First-principles data

TASK gives a Ga vacancy near the SiO$_2$ interface on both polar faces of Al$_{0.25}$Ga$_{0.75}$N (d = 5.8 Å from interface 1 on the Al$_{0.25}$Ga$_{0.75}$N side, metal-polar Al$_{0.25}$Ga$_{0.75}$N (0001) contacting SiO$_2$, 4×N coordination) (remark: one site in one model; one charge is only metastable; the defect moves or rebonds away from this site; includes a wider rearrangement of the stack; not converged with the cell's size; an unsure charge correction; the same calculation in HSE06 missed its lab check) a (+4/+3) charge transition level above the VBM of Al$_{0.25}$Ga$_{0.75}$N of -0.31 eV.

r2SCAN gives an N dangling bond (backed by two Si) with O in place of the N near the interface of Si$_3$N$_4$ on the polar faces of Al$_{0.25}$Ga$_{0.75}$N (1.8 Å inside the a-Si$_3$N$_4$ layer, measured from interface 2 with the N-face (000$\bar{1}$) of Al$_{0.25}$Ga$_{0.75}$N) (remark: one site in one model; a metastable level in HSE06; a nearby site is lower; a lower state of another sort isn't counted; the defect moves or rebonds away from this site; the same calculation in HSE06 missed its lab check) a (-1/-2) charge transition level above the VBM of Al$_{0.25}$Ga$_{0.75}$N of 1.74 eV.